{"formula": "CH2 adsorbed on Al/Ni-terminated NiAl(110) precovered with 5.3 CH3 per nm²", "case": "0.94 nm² cell", "xc": "r2SCAN+rVV10//rev-vdW-DF2", "remark": "the same calculation in rev-vdW-DF2 missed its lab check on clean surfaces", "formation energy (against CH4(g) and H2(g)) [eV]": 1.33, "change in adsorption energy from the clean surface (positive if weaker) [eV]": -0.13}
{"formula": "single W vacancy in amorphous WN", "case": "mean over sites", "xc": "PBEsol on r2SCAN geometries", "remark": "not checked against measurements; a learned potential made the glass; sites were chosen for an easy hop of the host's atom", "barrier for a neighbouring W atom to hop in [eV]": 1.20}